Calculated properties

## Mn3AsCl2Br in Pm, -1.5% biaxial strain in (010), no Poisson relaxation
PBEsol results
net magnetic moment: 2.06 μB/atom

## PbCdRb2Te4 in I-42m
WC results
remark: doubtful: the run may have ended in a false, metastable or unconverged electronic or spin state
theoretical band gap: 0.00 eV

## FeCo2Ni in I-4m2, +1.6% biaxial strain in the (001) plane, other dimensions held
r2SCAN results
theoretical band gap: 0.00 eV

## KS (dipotassium disulfide) in P6_3/mmc, initial structure: wurtzite
LDA results
remark: doubtful: it includes the strain energy of another functional's geometry
energy relative to the P-62m structure: 797.2 meV/atom

## PtAg2F6 in P-3m1
SCAN results
formation energy: -1.43 eV/atom

## SnInNiPd in P4mm
vdW-DF2 results
density of states within about 0.2 eV of the Fermi level: 0.460 states/eV per atom
mean Fermi velocity: 6.189 10⁵ m/s

## NbGaBa2O6 in P4/mmm
TASK results
theoretical band gap: 1.44 eV

## GaSb2Se in C2/m, started as C2/m
r2SCAN results
volume: 32.8 Å³/atom

## Cd2Cu4Ge2SeSTe6 in Cm
r2SCAN results
remark: doubtful: the gap is so narrow that the bands may be crossed or inverted
theoretical band gap: 0.14 eV

## Rh5Cr in P4/mmm, +1.2% axial strain in the [100] direction
r2SCAN results
lattice constant c: 11.21 Å
density: 11.65 g/cm³
mean distance to the nearest neighbour: 2.616 Å
shortest distance from Cr to its first shell of neighbours: 2.566 Å
longest distance from Cr to its first shell of neighbours: 2.701 Å
mean transverse strain: -0.290 %

## Al3InAs3P in Amm2, [100], [001] shear strain component = +3%
HSE06 results
onset of strong absorption (10 per μm): 3.182 eV
reflectance at 589 nm: 26.61 %
refractive index at 589 nm: 3.131
extinction coefficient at 589 nm: 0.015
refractive index at 193 nm: 1.930
extinction coefficient at 193 nm: 2.818

## Sn2CdPbSe4 in P2/m
LDA results
volume: 25.0 Å³/atom